Calculated properties

ZnMg$_{2}$O$_{3}$(0 0 1) (space group Immm), 13.6 Å thick film by GGA-PBEsol (remark: doubtful: it includes the strain energy of another functional's geometry) => γ$_{surf}$ 2.17 J/m^2